Calculated properties

At the r²SCAN level, ThTlCuSe3 (Cmcm) shows a ΔE_f of -1.25 eV/atom.

At the MACE-MPA-0 (machine-learned potential) level, tetragonal CrCu2 (I4/mmm) (remark: not the ground state) shows an atomic volume of 11.9 Å³/atom.